Simulation summary

1. LuAcCl6 [P312]: r2SCAN+rVV10 density 3.81 g/cm³, energy above competing phases 124 meV/atom, cohesive energy 4.70 eV/atom
2. Sr2NI [R-3m]: r2SCAN density 4.85 g/cm³, energy above competing phases -68 meV/atom, cohesive energy 3.71 eV/atom
3. Fe2Al2O5(OH)3 [Pm]: r2SCAN+rVV10 density 3.97 g/cm³, cohesive energy 5.15 eV/atom
4. Li3TiCl6 [C2/m]: r2SCAN density 2.30 g/cm³, energy above competing phases 20 meV/atom, cohesive energy 3.71 eV/atom
5. Mg3ZrCu2Hg2 [P4mm]: r2SCAN density 7.92 g/cm³, cohesive energy 2.60 eV/atom, states at Fermi level 0.45 per eV per atom
6. AgVI3 [R-3]: r2SCAN+rVV10 density 5.67 g/cm³, energy above competing phases 24 meV/atom, cohesive energy 3.09 eV/atom
7. BaNi3P3 [Pm-3n]: r2SCAN density 5.56 g/cm³, energy above competing phases 76 meV/atom, cohesive energy 4.46 eV/atom, states at Fermi level 0.68 per eV per atom
8. AuCd [P31m]: r2SCAN density 13.66 g/cm³, energy above competing phases -5 meV/atom, cohesive energy 2.46 eV/atom, states at Fermi level 0.19 per eV per atom; vs expt.: density 14.02 g/cm³ (trigonal, 298 K, X-ray density, X-ray diffraction)